[r²SCAN+rVV10 shifted to the HSE06 gap] titanium(IV) fluoride (No. 15): principal refractive index at 589 nm (axis inclined 43° to c) = 1.60, index of refraction for b-polarized light (589 nm) = 1.62, refractive index at 589 nm for light polarized at 43° to a = 1.68
[r²SCAN+rVV10 shifted to the HSE06 gap] Cl7 Cs1 Tl2 Zn2 (No. 155): refractive index at 589 nm (E ⊥ c) = 1.78, refractive index nc at 589 nm = 1.79
[r²SCAN+rVV10 shifted to the HSE06 gap] C4H10N14O3 (No. 2): refractive index at 589 nm for light polarized at 21° to a = 1.59, RI at 589 nm (vibration direction 28° from b) = 1.92, principal refractive index at 589 nm (axis inclined 36° to c) = 1.98
[r²SCAN+rVV10 shifted to the HSE06 gap] O1 Rb1 Sb1 Se1 (No. 9): refractive index at 589 nm nearly parallel to a* = 2.21, index of refraction for b-polarized light (589 nm) = 2.27, principal refractive index at 589 nm (axis inclined 5° to c) = 2.53
[r²SCAN+rVV10 shifted to the HSE06 gap] Hg1 Na2 S4 Si1 (No. 82): refractive index at 589 nm (E ⊥ c) = 2.27, refractive index nc at 589 nm = 2.23
[r²SCAN+rVV10 shifted to the HSE06 gap] Li5CeTe4 (Immm): refractive index along the a axis at 589 nm = 2.45, index of refraction for b-polarized light (589 nm) = 2.47, refractive index nc at 589 nm = 2.32
[r²SCAN shifted to the HSE06 gap + SOC] Bi4 F2 O5 (No. 2): refractive index at 589 nm for light polarized at 32° to a = 2.19, RI at 589 nm (vibration direction 56° from b) = 2.32, principal refractive index at 589 nm (axis inclined 17° to c) = 2.42
[r²SCAN+U shifted to the HSE06 gap] Ac2FeInO6 (C2/m): refractive index at 589 nm for light polarized at 36° to a = 2.15, RI at 589 nm (vibration direction 27° from b) = 2.15, principal refractive index at 589 nm (axis inclined 10° to c) = 2.18
[r²SCAN+rVV10 shifted to the HSE06 gap] Mg(N3)2·6H2O (Fmmm): refractive index along the a axis at 589 nm = 1.42, index of refraction for b-polarized light (589 nm) = 1.66, refractive index nc at 589 nm = 1.83
[r²SCAN shifted to the HSE06 gap] yttrium oxide nitrate hydroxide (No. 4): refractive index at 589 nm for light polarized at 30° to a = 1.66, index of refraction for b-polarized light (589 nm) = 1.73, principal refractive index at 589 nm (axis inclined 41° to c) = 1.73
[r²SCAN+rVV10 shifted to the HSE06 gap] C14H19N3 (No. 4): refractive index at 589 nm for light polarized at 33° to a = 1.65, index of refraction for b-polarized light (589 nm) = 1.75, principal refractive index at 589 nm (axis inclined 38° to c) = 1.75
[r²SCAN shifted to the HSE06 gap] F6 Fr1 Os1 (No. 148): refractive index at 589 nm (E ⊥ c) = 1.60, refractive index nc at 589 nm = 1.61
[r²SCAN+U shifted to the HSE06 gap] Na3Mn2SbO6 (C2/m): refractive index along c* at a wavelength of 589 nm = 1.80, index of refraction for b-polarized light (589 nm) = 1.88, refractive index along the a axis at 589 nm = 1.88
[r²SCAN shifted to the HSE06 gap] iridium diphosphide (No. 14): refractive index at 589 nm for light polarized at 34° to a = 4.15, principal refractive index at 589 nm (axis inclined 55° to c) = 4.50, index of refraction for b-polarized light (589 nm) = 4.64
[r²SCAN+rVV10 shifted to the HSE06 gap] C3H6N10O2 (No. 7): refractive index at 589 nm for light polarized at 21° to a = 1.49, index of refraction for b-polarized light (589 nm) = 1.99, principal refractive index at 589 nm (axis inclined 17° to c) = 2.20
[r²SCAN+rVV10 shifted to the HSE06 gap] Pa1 Rb3 Te6 V2 (No. 12): refractive index along c* at a wavelength of 589 nm = 2.56, index of refraction for b-polarized light (589 nm) = 3.22, refractive index along the a axis at 589 nm = 3.23
[r²SCAN+U shifted to the HSE06 gap] Nb3 O24 P6 Ti1 (No. 1): principal refractive index at 589 nm (axis inclined 17° to c) = 1.68, refractive index at 589 nm for light polarized at 51° to a = 1.74, RI at 589 nm (vibration direction 10° from b) = 1.82
[r²SCAN+U shifted to the HSE06 gap] H1 Mn3 O6 (No. 8): principal refractive index at 589 nm (axis inclined 34° to c) = 2.60, index of refraction for b-polarized light (589 nm) = 2.80, refractive index at 589 nm for light polarized at 30° to a = 3.07
[r²SCAN shifted to the HSE06 gap] Li6CrF12 (R-3): refractive index at 589 nm (E ⊥ c) = 1.02, refractive index nc at 589 nm = 2.73
[r²SCAN shifted to the HSE06 gap + SOC] I6 K1 Rb3 Tl2 (No. 12): refractive index along c* at a wavelength of 589 nm = 1.99, index of refraction for b-polarized light (589 nm) = 2.01, refractive index along the a axis at 589 nm = 2.01
[r²SCAN shifted to the HSE06 gap] K4 O12 Pu3 Y1 (No. 139): refractive index at 589 nm (E ⊥ c) = 2.36, refractive index nc at 589 nm = 2.32
[r²SCAN shifted to the HSE06 gap] calcium orthosilicate (No. 15): principal refractive index at 589 nm (axis inclined 7° to c) = 1.71, index of refraction for b-polarized light (589 nm) = 1.72, refractive index at 589 nm nearly parallel to a* = 1.73 [experimental value: Ca2SiO4 (α, P63/mmc): refractive index = 1.724 (at 589 nm, in the basal plane)]
[r²SCAN+U shifted to the HSE06 gap] Co1 Li1 O8 Se2 (No. 12): principal refractive index at 589 nm (axis inclined 13° to c) = 2.02, RI at 589 nm (vibration direction 7° from b) = 2.07, refractive index at 589 nm for light polarized at 13° to a = 2.11
[r²SCAN shifted to the HSE06 gap] KNaSnF6 (P312): refractive index at 589 nm (E ⊥ c) = 1.36, refractive index nc at 589 nm = 1.35